Simulation summary

* Ba2ScAlS5 (space group Cmc2_1): r2SCAN+rVV10 effective hole mass parallel to b 1.6 m₀, hole effective mass along [100] 3.2 m₀, hole effective mass along the c axis 3.2 m₀
* Li3Zr4F19 (space group P-1): DFT (r2SCAN) hole effective mass along [100] 1.9 m₀
* RbPrCr2O8 (space group P-3m1): DFT (r2SCAN) in-plane (ab) hole effective mass 3.2 m₀, hole effective mass along the c axis 34 m₀
* Pb4Eu3BiO14 (space group R-3m): DFT (r2SCAN) in-plane (ab) hole effective mass 3.9 m₀, hole effective mass along the c axis 0.93 m₀
* InPS4 (space group P-42c): r2SCAN+rVV10 in-plane (ab) hole effective mass 2.6 m₀, hole effective mass along the c axis 2.4 m₀
* LaCuF5 (space group C2/c): DFT (r2SCAN) hole effective mass along the c axis 7.4 m₀, effective hole mass parallel to b 11 m₀
* NaTlAgCl3 (space group P2_1/m): r2SCAN+rVV10 hole effective mass along the c axis 1.1 m₀, effective hole mass parallel to b 1.8 m₀, mh* (⊥ bc plane) 49 m₀
* NaSr3Cl7 (space group Cmcm): r2SCAN+rVV10 effective hole mass parallel to b 0.59 m₀, hole effective mass along the c axis 11 m₀
* AgGaGeS4 (space group P1): DFT (r2SCAN) hole effective mass at 3° from [110] 1.7 m₀, hole effective mass at 12° from [1−10] 12 m₀, mh* (12° from c*) 26 m₀
* GaVO4 (space group I-4): DFT (r2SCAN) in-plane (ab) hole effective mass 8.3 m₀, hole effective mass along the c axis 12 m₀
* TiRhSn (space group Cm): DFT (r2SCAN) effective hole mass parallel to b 1.2 m₀, effective mass of holes at 7° to the a-axis 1.2 m₀, mh* (7° from c*) 2.3 m₀
* C4H4N6O2 (space group P2_1/c): r2SCAN+rVV10 effective hole mass parallel to b 1.5 m₀, mh* (2° from c*) 46 m₀
* Mg3VN3 (space group Cmcm): DFT (r2SCAN) hole effective mass along the c axis 0.14 m₀, hole effective mass along [100] 16 m₀, effective hole mass parallel to b 17 m₀
* AgMnF6 (space group I4/mmm): r2SCAN+U in-plane (ab) hole effective mass 2.7 m₀, hole effective mass along the c axis 0.40 m₀
* K2OsO2Cl4 (space group I4/mmm): DFT (r2SCAN) in-plane (ab) hole effective mass 1.6 m₀
* Li2Ba2CeO5 (space group C2/m): DFT (r2SCAN) hole effective mass at 14° from the normal to the bc plane 1.5 m₀, effective hole mass parallel to b 3.0 m₀, hole mass 14° off the c-axis 4.2 m₀